Simulation summary

According to detailed balance with unit sticking on r2SCAN+rVV10//rev-vdW-DF2, BH₂N(C(CH₃)(NCH₃))(CH₃) on Ru(10-11) (remark: the same calculation in rev-vdW-DF2 missed its lab check on binding energies) has a desorption rate constant at 200 °C, log10(k/s⁻¹) of -25.9, a desorption rate constant at 300 °C, log10(k/s⁻¹) of -17.8 and a desorption rate constant at 400 °C, log10(k/s⁻¹) of -12.1.

At the DD-PBE0 on HSE06 geometries level, the Ge_Si–Al_Si complex in alpha-quartz SiO₂ (charge state 0, total spin 1/2, approximate point group C1) (remark: HSE06, which gave the structure, may spread the hole too far) shows a total aluminum spin population of -0.01 electrons, a total germanium spin population of -0.01 electrons, a total oxygen spin population of 1.02 electrons and a total silicon spin population of 0.00 electrons.

At the r2SCAN+rVV10 level, EtOH adsorbed on bare monoclinic HfO2(-111) (adsorbed as the whole molecule, 0.76 per square nanometre) shows an E_ads (negative for stable adsorption) of -1.62 eV.

According to r2SCAN meta-GGA, an In atom (neighbours O at 2.10, 2.13, 2.15, 2.18, 2.29 and 2.31 Å; nearest metal Zn at 3.10 Å; 4.4 Å from the defect) at an O vacancy holding one H (charge 0; as H on metal; the missing O was bonded to 1 In, 1 Ga and 1 Zn; nearest metals Ga at 1.6 Å, In at 1.8 Å, Ga at 2.6 Å, Ga at 3.5 Å and Ga at 3.6 Å) in amorphous InGaZnO₄ (remark: a learned potential made the glass; the structure isn't a minimum in HSE06; this form is never the stable one in HSE06) has a site-projected s spin magnetisation (PAW sphere) of 0.003 electrons, a l = 1 projected spin population in the atom's PAW augmentation sphere of 0.000 electrons and a d contribution to the atomic spin moment inside the PAW sphere of 0.001 electrons.

At the rev-vdW-DF2 level, Ti_6 on unpassivated Si(100) p(2×2) (buckled-dimer reconstruction) (unreacted with the surface) (remark: the same calculation in r2SCAN+rVV10 missed its lab check; an atom lies within the surface; a larger cell may hold a lower, longer shape; rests on an intact structure that is metastable against reacting with the surface; the flat form isn't level) shows an energy of the heaped or upright form less the flat-lying form of 1.15 eV.

According to r2SCAN with half a core hole, an O atom (of a hydroxyl; neighbours Zn at 2.01 Å (which has 4 O), Zn at 2.09 Å (5 O), In at 2.21 Å (6 O); H at 0.974 Å; 0.97 Å from the defect) at interstitial H (charge +1; as a hydroxyl; nearest metals Zn at 2.3 Å, Zn at 2.5 Å, Zn at 2.5 Å, In at 2.6 Å and Ga at 2.7 Å) in a-In–Ga–Zn–O with cation ratio In:Ga:Zn = 1:1:4 (smeared by 1 eV, energy axis anchored to the peak position measured for ZnO) (remark: not checked against measurements; a learned potential made the glass) has an O K-edge XAS peak cross-section (1st of 3 peaks) of 1.21 Mb, an oxygen K-edge photoabsorption cross section at peak 2 of 3 of 1.11 Mb and a peak absorption cross section σ_peak at the oxygen K edge (3rd peak out of 3) of 0.73 Mb.